{"compound": "LaNa₂Se₄Y", "space_group": "P2/m, no. 10", "method": "DFT-r2SCAN", "calculated minimum direct energy gap [eV]": 2.413}
{"compound": "CoCu₃Ni₄", "space_group": "P2/m, no. 10", "system": "(001) in-plane biaxial strain of -1%", "method": "DFT-PBEsol", "length of lattice vector a [Å]": 4.255, "b-axis length [Å]": 2.434, "c lattice constant [Å]": 8.165, "crystal density [g cm⁻³]": 9.509, "mean nearest-neighbour distance [Å]": 2.431, "d_min(Co–first shell) [Å]": 2.424}
{"compound": "ordered Mo₀.₅W₀.₅B₂", "space_group": "R-3m, no. 166", "system": "ordered R-3m structure with 0% unlike-atom pairs", "method": "LAK", "remark": "doubtful: it includes the strain energy of another functional's geometry", "formation energy per atom [eV per atom]": -0.36}
{"compound": "InNbO₄ (indium orthoniobate)", "space_group": "Cc, no. 9", "method": "DFT-r2SCAN", "formation energy per atom [eV per atom]": -2.45}